Simulation summary

r²SCAN gives the (110) RePt₂ surface (Immm, #71) a workfunction of 5.50 eV.
r²SCAN gives Hf2MnOs (Fm-3m) a density ρ of 14.68 g/cm^3, an energy above the convex hull of competing phases of 64 meV atom⁻¹, a cohesion energy of 6.41 eV atom⁻¹ and a N(EF) of 0.56 per eV per atom.
r²SCAN predicts that the (110) Cu₅ZnSe₄ surface (P-4, #81) has a surface energy per unit area of 0.43 J/m^2.
r²SCAN gives KBa₄GeSe₄ (P-42m, #111) a formation energy per atom of -1.92 eV atom⁻¹.
r²SCAN+rVV10 predicts that NiCo₂Ta₃Te₆ (P31m, #157) has a density ρ of 8.65 g/cm^3, an energy above the convex hull of competing phases of 24 meV atom⁻¹, a cohesion energy of 4.95 eV atom⁻¹ and a N(EF) of 0.59 per eV per atom.
r²SCAN predicts that a neutral missing N atom (VN) in CaAgN (I4/mmm, #139) (N-rich limit) has a defect formation enthalpy ΔHf of 0.81 eV.
r²SCAN+U gives gallium ferrite (FeGaO₃) (P2₁/m, #11) a theoretical energy gap of 2.43 eV. As measured, FeGaO3 (Pna21) has a band gap of 2.7 eV (approximate value, photocatalyst sample).
r²SCAN predicts that the (110) Ag₇Se₂S₂ surface (Cm, #8) has an adsorption energy of OH calculated with the r²SCAN functional of 0.88 eV, an adsorption energy of OOH calculated with the r²SCAN functional of 4.23 eV and an E_ads(OH) − E_ads(OOH) (r2SCAN) of -3.34 eV.